Sn$_4$Au$_2$NiPd (P2/m) | DFT (r2SCAN) | density of states within about 0.4 eV of the Fermi level: 0.388 states/eV per atom
Ga$_4$CuIr$_3$Sr$_2$ (P$\bar{4}$m2), Ca$_{Sr}$, 10% Ca-doped | hybrid DFT (HSE06) | density of states within about 0.4 eV of the Fermi level: 0.365 states/eV per atom
BiGaSr$_4$ (C2/c), Ge$_{Bi}$, substituted fraction x = 1/4 | DFT (r2SCAN) | density of states within about 0.4 eV of the Fermi level: 0.648 states/eV per atom
AlRh$_2$Nb (P4/mmm), V$_{Al}^{0}$, calculated in a cell of 32 atoms | r2SCAN+SOC | density of states within about 0.4 eV of the Fermi level: 0.620 states/eV per atom
AlSc$_2$Si$_2$ (C2/m) | DFT (PBEsol) | density of states within about 0.4 eV of the Fermi level: 0.474 states/eV per atom
ordered In$_{0.25}$Ga$_{0.75}$As$_{0.25}$Sb$_{0.75}$ (R3m), Ga$_{In}^{0}$, calculated in a cell of 32 atoms | DFT (r2SCAN) | density of states within about 0.4 eV of the Fermi level: 0.049 states/eV per atom
MnNiSTe (R3m) | rVV10 | density of states within about 0.4 eV of the Fermi level: 0.585 states/eV per atom | spin polarisation near the Fermi level: 30.96 % | largest spin moment on one atom: 3.557 μB
Ga$_9$Au$_{10}$Zn$_2$Sb$_9$ (P3), distant dopant pair | r2SCAN+D4+SOC | density of states within about 0.4 eV of the Fermi level: 0.345 states/eV per atom